First-principles data

When Ge1 Si2 Sn1 (P3m1, trigonal) (-2.25% uniaxial strain along [1-100], other dimensions held) is calculated with PBEsol, the calculated band gap E_g is 0.00 eV.